Simulation summary

Ba5Co5O14 in P-3m1; r²SCAN; mass density 6.13 g/cc; energy above the convex hull of competing phases -3 meV/atom; E_coh per atom 5.13 eV/atom
Ga in Fm-3m, no spin; r²SCAN; mass density 6.49 g/cc; E_coh per atom 2.70 eV/atom; electronic DOS g(E_F) 0.40 per eV per atom [observed: Ga (Cmce): cohesive energy 277 kJ/mol (heat of sublimation); Ga (complex, Cmce): density 5.91 g/cm³ (298 K)]
Ca23PdHf4O32 in Cmmm; r²SCAN; mass density 4.35 g/cc; energy above the convex hull of competing phases 35 meV/atom; E_coh per atom 6.05 eV/atom
η-Ta2N3 in Pnma; r²SCAN; mass density 13.49 g/cc; energy above the convex hull of competing phases 55 meV/atom; E_coh per atom 7.29 eV/atom; electronic DOS g(E_F) 0.26 per eV per atom